When a single La impurity atom in a borosilicate glass of composition four B to 15 Si (defect charge +3, energetically preferred site of each cell, arithmetic mean over cells) is calculated with r2SCAN (remark: the glass is a bond-switching model), the QB(La) is 2.36 e and the total magnetisation is 0.0 Bohr magnetons.
When La on W's site in amorphous WSi2 (mean over sites) is calculated with r2SCAN (remark: a learned potential made the glass), the QB(La) is 1.18 e, the Bader atomic volume of La is 18.8 Å³, the μ(La) is 0 Bohr magnetons and the dNN of La is 2.72 Å.